Simulation summary

Formula; Space group; Method; Remark; Direct absorption onset at α = 1 μm⁻¹ [eV]; Calculated excess of the optical onset over the energy gap [eV]; Direct absorption onset at α = 10 μm⁻¹ [eV]; Absorption coefficient at 589 nm from direct transitions [per μm]; Photovoltaic efficiency limit of a 0.5 μm film from direct optical transitions [%]
CsErZnSe3; Cmcm; r2SCAN+rVV10 shifted to the HSE06 gap; 4f levels left out; 3.20; 0.15; 3.80; 0.00; 2.5
RbLa2Ti2TaO10; #99; r2SCAN shifted to the HSE06 gap; -; 4.58; 0.85; 4.94; 0.00; 0.0
Na2(NH3)2B12H12; #164; r2SCAN+rVV10 shifted to the HSE06 gap; -; 6.98; 0.42; 7.71; 0.00; 0.0
TlScGeBr6; #149; r2SCAN+rVV10 shifted to the HSE06 gap; -; 3.62; 0.15; 3.69; 0.00; 0.8
C17H12F12N12; I-4; r2SCAN+rVV10 shifted to the HSE06 gap; -; 6.30; 0.02; 6.39; 0.00; 0.0
Mn2IBrCl2; R3m; r2SCAN+U+rVV10 shifted to the HSE06 gap; -; 4.20; 1.22; 4.62; 0.00; 0.1
AgC2N3 (silver(I) dicyanamide); #62; r2SCAN+rVV10 shifted to the HSE06 gap; -; 4.99; 0.30; 5.09; 0.00; 0.0
MnV4O12; #1; r2SCAN+U shifted to the HSE06 gap; -; 3.06; 0.07; 3.54; 0.00; 3.8
C8H10CdK2N2; #15; r2SCAN+rVV10 shifted to the HSE06 gap; -; 6.38; 0.22; 6.51; 0.00; 0.0
RbAgGeF6; P312; r2SCAN shifted to the HSE06 gap; -; 7.59; 2.59; 8.40; 0.00; 0.0
ErSI; #59; r2SCAN+rVV10 shifted to the HSE06 gap; 4f levels left out; 3.81; 0.35; 4.01; 0.00; 0.3
CuHfF6; #12; r2SCAN shifted to the HSE06 gap; -; 4.82; 0.02; 5.70; 0.00; 0.0
Na2NpBr6; #136; r2SCAN+rVV10 shifted to the HSE06 gap; -; 3.06; 0.29; 4.03; 0.00; 3.3
Rb2TeF8; #44; r2SCAN shifted to the HSE06 gap; -; 5.92; 0.73; 6.23; 0.00; 0.0
CaCrF5; P21/c; r2SCAN+U shifted to the HSE06 gap; -; 5.10; 0.34; 8.57; 0.00; 0.0
Sc4Zr3O12 (scandium zirconate); #2; r2SCAN shifted to the HSE06 gap; -; 5.91; 0.09; 6.20; 0.00; 0.0